Calculated properties

| formula | space group | system | theory | remark | result |
|---|---|---|---|---|---|
| Ba7PbCu24O32 | Fmmm | - | r²SCAN+U | - | computed electronic band gap 1.24 eV |
| LaNiSn2 | Cmcm | - | r2SCAN meta-GGA | - | bulk elastic modulus 83 GPa |
| CuGeAsS | Pmn21 | - | a search for surface states (r²SCAN) | - | computed surface Eg with a semi-local functional 0.22 eV |
| SbSeS5 | P1 | - | r²SCAN+rVV10 | - | computed electronic band gap 1.78 eV |
| (101)-oriented MoSi2-type Ti2Zn surface | - | - | r2SCAN meta-GGA | - | workfunction 3.42 eV |
| Ba24Zr5RuO36 | P-3 | (01-11) surface | r2SCAN meta-GGA | - | surface energy 0.82 J/m^2 |
| La4Bi2Te | I4/mmm | - | r2SCAN meta-GGA | - | enthalpy of formation -1.29 eV per atom |
| NaGaGeS4 | I-4 | - | r²SCAN+rVV10 | - | mass density 2.95 g/cm3; energy relative to competing phases 21 meV per atom; E_coh per atom 3.75 eV per atom |
| (001)-oriented Cu2HgSnTe3Se surface | Cm | - | the study of adsorption in HSE06+D4 (starting from r²SCAN+rVV10's structures) | on one of two sides that nearly tie | E_ads(O) from HSE06+D4 1.81 eV; E_ads(S) from HSE06+D4 0.71 eV; oxygen adsorption energy minus sulfur adsorption energy using HSE06 with the D4 dispersion correction 1.101 eV |
| InVO4 | Cmcm | - | HSE06 with spin-orbit coupling | - | computed electronic band gap 4.71 eV |
| Gd3Ga5O12 garnet | - | interstitial Cl (Cl_i) | r2SCAN meta-GGA | with one O atom pushed out of its site | ΔV on adding one Cl atom 21.2 Å3 |
| Rb2NaCeF6 | Fm-3m | - | HSEsol | - | enthalpy of formation -3.40 eV per atom |
| K2TeO4 | I4/mmm | - | r2SCAN meta-GGA | - | bulk elastic modulus 77 GPa |
| ilmenite-type TlSbO3 | R-3 | neutral O vacancy, O-rich | r²SCAN+rVV10 | - | defect formation energy 3.94 eV |
| orthorhombic Cd2SnO4 | - | - | r2SCAN meta-GGA | - | high-frequency dielectric constant ε∞ (r2SCAN) 4.72 |
| RbFeCl4 | Pnma | - | r²SCAN+U+rVV10 | - | magnetization M 0.00 μB per atom |
| Ca3MgO4 | Cmmm | - | r2SCAN meta-GGA | - | enthalpy of formation -3.07 eV per atom |
| Fe3Pd4 | I4/mmm | - | r2SCAN meta-GGA | - | enthalpy of formation -0.13 eV per atom |
| Zr4MnCu | I422 | (101) surface | r2SCAN meta-GGA | - | surface energy 1.74 J/m^2 |
| La4Ni3Rh | Pmm2 | - | r2SCAN meta-GGA | - | enthalpy of formation -0.40 eV per atom |
| Cd15Be8RuO24 | P1 | - | r2SCAN meta-GGA | - | mean atomic volume 12.0 Å^3/atom |
| Ca2Cu3AlGe4 | P-4m2 | - | r2SCAN meta-GGA | - | shear modulus G 47 GPa; tensile modulus 119 GPa |
| (013)-oriented monoclinic Y2WO6 surface | - | on: cation | r2SCAN meta-GGA | - | NH3 adsorption energy at a metal or metalloid cation site -1.27 eV |
| Ga2SnBr6 | R3 | - | r²SCAN+rVV10 | - | mass density 4.20 g/cm3; energy relative to competing phases 4 meV per atom; E_coh per atom 2.88 eV per atom |
| NbNi2B2 | I4/mmm | (110) surface | r2SCAN meta-GGA | - | workfunction 4.39 eV |
| SrBe(PO4)F | P21/c | - | HSE06 hybrid DFT | - | computed Eg^dir 8.19 eV |
| Gd2CoAl4Ge2 | I4/mmm | - | r2SCAN meta-GGA | - | enthalpy of formation -0.66 eV per atom |
| β-NiUO4 | - | - | r²SCAN+U | - | shear modulus G 63 GPa; tensile modulus 161 GPa |
| (10-10)-oriented Zr4AlSnC2 surface | P-6m2 | - | r2SCAN meta-GGA | - | surface energy 1.68 J/m^2 |
| CuAuInAlTe4 | I-4 | - | the study of doping limits (r²SCAN, against HSE06's band edges) | - | n-type Fermi-level pinning position below the conduction band edge 0.59 eV; lowest Fermi level attainable by p-type doping, referenced to the VBM -0.10 eV |
| Sr2NbMoO6 | C2/m | spin-unpolarized | r²SCAN+rVV10 | - | mass density 6.01 g/cm3; E_coh per atom 6.30 eV per atom; density of states at the Fermi level 0.374 per eV per atom |
| YHfAs2 | R-3m | - | r2SCAN meta-GGA | - | mass density 7.92 g/cm3; energy relative to competing phases 19 meV per atom; E_coh per atom 5.52 eV per atom; density of states at the Fermi level 0.38 per eV per atom |